[r²SCAN-D4/SMD//B3LYP-D4] breaking of the Ta-O bond in a cluster model of Ta2O5, TaO(OH)2-OTaO(OH)2, on reaction with HF2⁻ in the aqueous phase, no further explicit waters, etchant at 1 mol/L, a path on which the metal first binds the new group (remark: this method missed its lab check; includes the metal's uptake of water; the metal may hold too few waters; with so few waters the separated reactants lie too high, so the etchant seems too reactive; forms with a further bridge, which can be much lower, were left out): Gibbs energy of the reactant complex relative to the separated reactants (25 °C) = -8.8 kJ/mol, Gibbs energy of the first transition state relative to the separated reactants (Ta-F forms and H transfer, 25 °C) = 0.8 kJ/mol, Gibbs energy of the first intermediate relative to the separated reactants (with the bond whole and a new group other than water on the metal, 25 °C) = -58.8 kJ/mol, Gibbs energy of the second intermediate relative to the separated reactants (with the bond whole and a new group other than water on the metal, 25 °C) = -114.3 kJ/mol, Gibbs energy of the product complex relative to the separated reactants (25 °C) = -69.7 kJ/mol